DFT results

gaseous Pd(hfac)2, name: bis(hexafluoroacetylacetonato)palladium; ωB97M-V//ωB97X-D3(BJ) (remark: not checked against measurements); ionization energy without geometry relaxation: 9.78 eV; adiabatic ionization potential: 9.47 eV; vertical electron affinity: 1.63 eV; adiabatic electron affinity Eea: 2.87 eV; vertical photodetachment energy of the anion: 4.03 eV
Ca3Al2Ge2 [#71], structure optimized with r2SCAN, axes chosen so that c > b > a; hybrid DFT (HSE06); specific Sharvin conductance, (001) plane: 0.0628 ×10¹⁵ S/m²; specific Sharvin conductance, (100) plane: 0.259 ×10¹⁵ S/m²; specific Sharvin conductance, (010) plane: 0.221 ×10¹⁵ S/m²; specific Sharvin conductance, (110) plane: 0.252 ×10¹⁵ S/m²; specific Sharvin conductance, (101) plane: 0.253 ×10¹⁵ S/m²; specific Sharvin conductance, (011) plane: 0.217 ×10¹⁵ S/m²
rock-salt MgO, magnesium vacancies, q = -2, n_def = 1 × 10²⁰ cm⁻³, no scattering by free carriers; r²SCAN + T-matrix and Boltzmann transport (remark: this method missed its lab check on dopants that give free carriers; the defect's scattering is probably a little low; the change in the bonds probably reaches beyond the atoms calculated; a lower structure may have been missed; this charge state may not be the stable one); lattice contribution to the thermal conductivity at 200 K: 62.8 W/mK; lattice contribution to the thermal conductivity at 400 K: 31.8 W/mK; lattice contribution to the thermal conductivity at 600 K: 21.1 W/mK
cubic Y2O3 [Ia-3], B migration by the interstitial mechanism, path: the lowest for long-range travel, charge +3; DFT (r2SCAN) (remark: not checked against measurements); diffusion energy barrier: 2.26 eV
paratellurite (TeO2), As at the O position; G0W0 from r²SCAN + r²SCAN relaxation energies (remark: the host's gap may be too narrow; not converged with the cell's size; not checked against measurements); (3+/1+) thermodynamic transition level above the valence band edge: 2.31 eV; (1+/1-) thermodynamic transition level above the valence band edge: 2.48 eV
gas-phase oxidative insertion of Ir(cod)(acac) into H2 to form IrH2(cod)(acac), acac: acetylacetonate, cod: 1,5-cyclooctadiene; ωB97X-D3(BJ); internuclear distance R(H–H) of the broken bond in the product structure: 2.05 angstrom; Mayer index of the scissile H–H bond after cleavage, in the product: 0.03; Ir-H distance (shorter new bond in the product): 1.57 Å; Ir-H Mayer bond order (shorter new bond in the product): 0.88; Ir-H distance (longer new bond in the product): 1.60 Å; Ir-H Mayer bond order (longer new bond in the product): 0.90
water-induced Si–C bond rupture in a low-κ organosilicate modeled as a Si(CH3)2(OH)-CH3 cluster in aqueous solution, 3 further explicit waters, in pure water, dissociative path; ωB97M-V/SMD//B3LYP-D4 (remark: this method missed its lab check); ΔG‡(25 °C, largest rise from reactants or any earlier minimum): 205.7 kJ mol⁻¹; log10 of the Eyring rate constant per bond (s⁻¹) in pure water at 25 °C: -23.2
all-amorphous HfO2-on-SiO2 stack, Hf atom (bonded to 6 O at 1.95 to 2.36 Å and 1 F at 2.09 Å; bonded to the added F; 1.4 Å into the amorphous HfO2 from the interface) at an O vacancy with added F (charge -1; 1.6 Å into the amorphous HfO2 from the interface) in a stack; hybrid DFT (HSE06) (remark: one small model of the interface; includes a wider rearrangement of the stack; atoms move off their sites); ground-state IAO charge of Hf: 1.58 e
gas-phase reaction e + PO(OH) → OH⁺ + PO + 2e; B2GP-PLYP-D3(BJ)//ωB97X-D3(BJ) (remark: not checked against measurements); thermodynamic energy threshold E_thr at 0 K: 17.59 eV
gaseous GeCl3(SMe), name: trichloro(methanethiolato)germane; ωB97X-D3(BJ); charge on the Ge atom from Hirshfeld population analysis (HPA): 0.39 e; min. signed Hirshfeld charge on one Cl atom: -0.13 e; Hirshfeld charge of the most positive chlorine atom: -0.12 e; Hirshfeld charge on the methanethiolato ligand: -0.01 e
tetragonal (P42/nmc) HfO2 with Sn on 3.12% of the cation sites and uncompensated vacancies on 3.12% of the O sites, stress-free, one quasi-random Hf31SnO62 cell; r²SCAN+rVV10 (remark: this method missed its lab check); E − E_Pca2_1: 46.5 meV per formula unit
aqueous cleavage of the Si-O bond of Si(OH)2(O⁻)-OSiH3 (a cluster model of SiO2 in an alkali) by acid hydrolysis with H3O⁺, plus 3 explicit H2O, etchant conc. 1 M, proceeding associatively; ωB97M-V/C-PCM//B3LYP-D4 (remark: this method missed its lab check); Gibbs energy change ΔG for forming the prereaction complex from the separated reactants at 25 °C: -99.4 kJ mol⁻¹; Gibbs free energy of the first transition state (Si-O bond formation) relative to the separated reactants at 25 °C: -50.8 kJ mol⁻¹; G(first intermediate, adduct) − G(separated reactants) at 25 °C: -52.0 kJ mol⁻¹; relative Gibbs energy of the adduct INT2 (25 °C, separated reactants as zero): -16.6 kJ mol⁻¹; Gibbs free energy of the product complex relative to the separated reactants at 25 °C: -78.7 kJ mol⁻¹